Simulation summary

Formula	Symmetry	Case	Method	Calculated energy band gap [eV]
NbSn₂S₆	P-3m1	3 GPa	DFT (PBEsol)	0.00